formula & symmetry & case & functional & remark & result \\
\hline
Si0.5Ge0.5(100)-(2×1), with one H on each dimer atom & - & - & r2SCAN ΔSCF on r2SCAN+rVV10 geometries & one random arrangement of the alloy & bulk-like Si 2p3/2 binding energy at about 4 Å depth (vacuum-level reference, calibrated using one measured line) 103.95 eV \\
Al3Pt2 & #164 & Pt_Al center, site symmetry -3m., multiplicity 1 & RPBE + dilute-defect thermodynamics with r2SCAN vibrations & not checked against measurements & base-10 logarithm of the equilibrium number of defects per lattice site at 400 °C in the stoichiometric compound -18.3; log10 c_eq (per lattice site) at 400 °C, Al-rich by 0.2 at.% -27.4; log10 c_eq (per lattice site) at 400 °C, Pt-rich by 0.2 at.% -6.1 \\
gas-phase ion-pair formation e⁻ + FeCpEt(CO) → FeCp(CO)⁺ + C2H5⁻ + e⁻ & - & - & PBE0-D3(BJ)//ωB97X-D3(BJ) & not checked against measurements; a ground state's spin is unsure & thermodynamic energy threshold E_thr at 0 K 8.90 eV \\
InGaZnO4 quenched into the amorphous state at 3 K ps⁻¹ & - & O atom (bonded to 1 In and 3 Zn; 3.50 Å from the defect) at interstitial H (charge +1; as a hydroxyl; nearest metals Zn at 2.4 Å, Zn at 2.4 Å, In at 2.5 Å, Ga at 2.6 Å and Ga at 2.9 Å) & r²SCAN & such values missed their lab check; a learned potential made the glass; includes a lasting rearrangement of the glass; the sign means little, as η is near 1 & ¹⁷O quadrupolar coupling constant C_Q -2.14 MHz; electric field gradient asymmetry parameter 0.97 \\
5-layer stack of BN in Ab Bc Ab Ca Ac stacking & - & bottom-up stacking notation, uppercase anions & LDA & not checked against measurements; the LDA lacks long-range dispersion & interlayer binding energy per interface 10.23 meV/Å² \\
CH2CHCHC/Rh(211) & - & - & r2SCAN+rVV10//rev-vdW-DF2 & the same calculation in rev-vdW-DF2 missed its lab check; the slab's lower magnetic state isn't used & formation energy relative to CH4(g) and H2(g) 2.99 eV \\
gas-phase reaction SiF3(OPh) → SiF3 + OPh & - & - & a collision-limit estimate on CCSD(T)//PBE0-D3(BJ) & not checked against measurements & log10 k_∞ (s⁻¹), upper bound, 200 °C -30.4; log10 k_∞ (s⁻¹), upper bound, 300 °C -21.7; log10 k_∞ (s⁻¹), upper bound, 400 °C -15.6 \\
m-hafnium(IV) oxide & - & Li_i center, in the q = +1 charge state & GGA-PBEsol & - & separation between lithium and its 4th closest neighboring oxygen atom 2.08 Å; k_stretch(Li–O) for the 4th nearest O -0.1 eV/Å²; separation between lithium and its 5th closest neighboring oxygen atom 2.20 Å; k_stretch(Li–O) for the 5th nearest O -0.7 eV/Å²; d(Li–Hf) to the closest Hf atom 2.41 Å; Li–Hf stretching force constant for the nearest Hf atom 5.7 eV/Å² \\
thermal atomic layer deposition of iridium on the Ir(111) surface from Ir(EtCp)(cod) followed by N2H4 & - & doses: 10 Pa for 2 s then 100 Pa for 10 s, with 5 s purges, cod: 1,5-cyclooctadiene & a mean-field microkinetic model on optB88-vdW//rev-vdW-DF2 (worse than guessing on published processes) & this model missed its lab check; the model has no sink for the precursor's carbon, so any that stays limits growth; self-limited growth, with solid C favoured & net Ir gain per ALD cycle at a substrate temperature of 400 °C 0.89 atoms/nm² \\
Gd/F co-doped o-Hf0.5Zr0.5O2 (nonpolar Pbcn, Gd on 6.25% of cation sites, F on 3.12% of anion sites) & - & stress-free, Hf15Zr15Gd2O62F2 SQS supercell, one configuration & HSE06 on r2SCAN+rVV10 geometries & not checked against measurements & total energy difference with respect to the polar Pca2_1 polymorph 29.4 meV per formula unit \\
monoclinic (P21/c) ZrO2 with Co on 3.12% of the cation sites and compensating vacancies on 1.56% of the O sites & - & stress-free, one quasi-random Zr31CoO63 cell & r2SCAN+rVV10 & not checked against measurements & total energy difference with respect to the polar Pca2_1 polymorph -36.1 meV per formula unit \\
sphalerite-structure GaN:(Ca,Ge) with 16.7 at.% Ca and 16.7 at.% Ge relative to all cations & - & stress-free, Ga32Ca8Ge8N48 SQS supercell, one configuration & LDA & not checked against measurements & E − E_wz 27.0 meV per formula unit \\
pristine Ru(0001) & - & reaction HfCp2Me2 → Hf(C5H5)Me2* + C5H5* (HfCp2Me2 = bis(cyclopentadienyl)dimethylhafnium), 1.01 nm² supercell & rev-vdW-DF2//r2SCAN+rVV10 & r2SCAN+rVV10 missed its lab check on barriers; a higher saddle may lie on the way & saddle-point energy relative to the isolated reactants -1.88 eV \\
splitting of adsorbed SiBrI into adsorbed SiI and one bromine adatom on the silicon-terminated (210) face of TiSi (axis lengths b < c < a) & - & - & rev-vdW-DF2 & this method missed its lab check & forward barrier E_a,fwd, referenced to the adsorbed reactant 0.14 eV \\
hydroxylated α-cristobalite SiO2(101) (4.9 OH/nm², single silanols) & - & etch step (*O)SiF3 + H2(g) → *OH + SiHF3(g) (H2 breaking the last Si-O back bond; once the site has reacted with 2 HF), 1.63 nm² surface cell & transition-state theory on HSE06-D3(BJ)//r2SCAN+rVV10 & r2SCAN+rVV10 missed its lab check on barriers & log10 of the reaction rate per free site in s⁻¹ from the gas phase at 1 Torr and 25 °C -36.3; log10 of the reaction rate per free site in s⁻¹ from the gas phase at 1 Torr and 250 °C -19.8; log10 of the reaction rate per free site in s⁻¹ from the gas phase at 1 Torr and 600 °C -11.0 \\
clean NiAl(110) surface & - & surface Al atom (bonded to 6 Ni and 4 Al; level with the surface's top heavy atom; one of 8 alike) & r2SCAN+rVV10 & - & d_min(Al–Ni) 2.48 Å; d_max(Al–Ni) 2.56 Å; shortest Al–Al bond 2.86 Å; longest Al–Al bond length 2.91 Å \\
SiO2 layer on the (001) surface of silicon & - & O atom (bonded to 2 Si at 1.63 Å with an angle of 130°; 3.1 Å from the defect's centre; 2.9 Å into the amorphous SiO2 from the interface) at a Si dangling bond (backed by three Si, a model of the Pb1 centre) with added NH2 (charge 0; 0.6 Å into the amorphous SiO2 from the interface) in a stack & PBEsol ΔSCF on HSE06 geometries & atoms' shifts narrowly missed their lab check; one small model of the interface & XPS binding-energy shift of O 1s from the same atom's defect-free value 0.10 eV; initial-state contribution to the O 1s core-level shift relative to the same atom without the defect 0.17 eV; final-state relaxation contribution to the O 1s BE shift vs. the same atom with no defect -0.07 eV \\
SiH2OC(CH3)(CHC(CH3)(O)) adsorbed on Co/Si-terminated CoSi(100) & - & - & rev-vdW-DF2 & - & closest C(ads)–Co(surf) contact 2.08 Å; closest C(ads)–Si(surf) contact 2.00 Å; closest O(ads)–Si(surf) contact 1.72 Å; closest Si(ads)–Co(surf) contact 2.25 Å; d_min(Si_ads-Si_surf) 2.69 Å; closest H(ads)–Co(surf) contact 1.55 Å \\
gas-phase dissociation ZnEt2(NH3)⁺ → ZnEt(NH3) + C2H5⁺ & - & - & ωB97M-V//ωB97X-D3(BJ) & not checked against measurements & ΔE of dissociation at 0 K 3.68 eV \\
H-occupied O vacancy in amorphous In-Ga oxide with In:Ga = 3:1 & - & defect of charge +1, H–Ga/In/In bond distances 1.69/2.30/2.32 Å, distance from H to the closest O atom 2.66 Å & r²SCAN & a learned potential made the glass; this method's wavenumbers just missed their lab check & highest harmonic wavenumber of H 1472 1/cm; net Bader charge of H -0.52 e \\
gas-phase oxidative addition MoCp2 + CH4 → MoH(CH3)Cp2 & - & - & transition-state theory with Eckart tunneling on ωB97M-V//ωB97X-D3(BJ) & this method missed its lab check on rates; needs a change of spin, so may be far slower; may be far slower at low pressure & log10 k_HPL (singlet pathway, T = 100 °C, k in cm³/molecule/s) -23.8; log10 k_HPL (singlet pathway, T = 200 °C, k in cm³/molecule/s) -21.8; log10 k_HPL (singlet pathway, T = 300 °C, k in cm³/molecule/s) -20.4; log10 k_HPL (singlet pathway, T = 400 °C, k in cm³/molecule/s) -19.3 \\
vanadium(III) nitride (VN) & #187 & W_i center & r²SCAN & not checked against measurements; it pushes an atom of V off its site & W defect formation energy (reference: elemental bulk W) 10.79 eV \\
the gas-phase reaction SiHBr3 → SiHBr2 + Br & - & - & ωB97M(2)//PBE0-D3(BJ) & - & BDE_298 381.1 kJ mol⁻¹ \\
L12 Al3Sc(111) / 4 atomic planes of hcp Ru(0001) / L12 Al3Sc(111) junction & - & bottom-to-top order, 3:13:3 commensurate interface supercell (surface cells per layer), max. strain 1.8%, layer-to-layer twist of close-packed rows 16°, then 16°, top and bottom electrodes aligned & GGA-PBEsol & the same calculation in r2SCAN missed its lab check; an idealized interface & work of adhesion W_ad between the Ru layer and the top Al3Sc layer 4.09 J m-2 \\